Crystal; System; Functional; Remark; Result
non-crystalline In–Ga–Zn oxide with [In]:[Ga]:[Zn] = 2:1:3; O atom (bonded to 3 In and 2 Zn at 2.09 to 2.44 Å), sample 1, generated by quenching, no defect introduced; r²SCAN; "such values missed their lab check; a learned potential made the glass; the sign means little, as η is near 1"; "quadrupole coupling C_Q of ¹⁷O 0.80 MHz; field-gradient asymmetry η 0.94"
amorphous ternary oxide containing gallium and zinc in a mole ratio of 2 to 1; "O atom (bonded to 2 Ga and 1 Zn; 3.11 Å from the defect) at an O vacancy holding one H (charge -1; as H on metal; the missing O was bonded to 3 Ga; nearest metals Ga at 1.9 Å, Ga at 1.9 Å, Ga at 2.3 Å, Zn at 3.2 Å and Ga at 3.3 Å)"; LAK on r2SCAN geometries; "such values missed their lab check; a learned potential made the glass; metals trap two of the electrons, and in HSE06 such forms are almost never as stable as charge +1"; quadrupole coupling C_Q of ¹⁷O 4.44 MHz
InGaZnO4 quenched into the amorphous state at 270 K ps⁻¹; O atom (bonded to 1 In, 1 Ga and 1 Zn at 1.83 to 2.18 Å), sample 7, generated by quenching, no defect introduced; LAK on r2SCAN geometries; "such values missed their lab check; a learned potential made the glass"; quadrupole coupling C_Q of ¹⁷O -3.45 MHz
non-crystalline In–Ga–Zn oxide with [In]:[Ga]:[Zn] = 2:1:1; "O atom (bonded to 1 In, 1 Ga and 2 Zn; 2.91 Å from the defect) at an O vacancy (charge 0; the missing O was bonded to 1 Ga and 2 Zn; nearest metals Ga at 1.6 Å, Zn at 1.6 Å, Zn at 2.8 Å, Zn at 3.0 Å and Zn at 3.3 Å)"; r²SCAN; "such values missed their lab check; a learned potential made the glass"; "quadrupole coupling C_Q of ¹⁷O 1.86 MHz; field-gradient asymmetry η 0.66"